Computed values

formula & space group & case & theory & result \\
\hline
B11 TiAu & P4/nmm & Na substituting for Ti, 12.5% Na & DFT-r2SCAN & cell parameter a 3.388 Å; unit-cell edge length c 6.003 Å; average nearest-neighbor distance at the 14-coordinate dopant site 3.038 Å; per-atom volume change ΔV/V0 2.342 % \\
Ba2MgAl3Ge4 & C222 & Ga substituting for Al (5-fold site), 1 in 9 & DFT-r2SCAN & cell parameter a 6.729 Å; lattice constant b 6.742 Å; unit-cell edge length c 10.30 Å; average nearest-neighbor distance at the 5-coordinate dopant site 2.672 Å; per-atom volume change ΔV/V0 0.030 % \\
ordered Sc0.75In0.25N & Pmmn & - & DFT-r2SCAN & cell parameter a 3.217 Å; lattice constant b 4.538 Å; unit-cell edge length c 12.81 Å \\
ZrTeSe4 & P2/m & - & r2SCAN+D3(BJ) & cell parameter a 6.130 Å; lattice constant b 3.856 Å; unit-cell edge length c 6.811 Å \\
AlTi3C & R-3m & Re substitutional on Al, 1 out of 7 & DFT-r2SCAN & cell parameter a 5.889 Å; unit-cell edge length c 7.217 Å; average nearest-neighbor distance at the 12-coordinate dopant site 2.886 Å; per-atom volume change ΔV/V0 -0.130 % \\
Ni3Cu & P4/mmm & - & DFT-r2SCAN & cell parameter a 2.474 Å; unit-cell edge length c 7.000 Å; crystal density 9.284 g/cc; average nearest-neighbor distance ⟨dNN⟩ 2.449 Å; shortest nearest-neighbor distance 2.440 Å \\
AuSnSb2 & I-42d & - & DFT-r2SCAN & cell parameter a 6.417 Å; unit-cell edge length c 12.60 Å \\
Nb3V2C2N3 & P3m1 & Ta substituting for Nb (site 1 of 3), 1 in 12 & DFT-r2SCAN & cell parameter a 2.917 Å; unit-cell edge length c 13.87 Å; average nearest-neighbor distance at the 6-coordinate dopant site 2.217 Å; per-atom volume change ΔV/V0 -0.006 % \\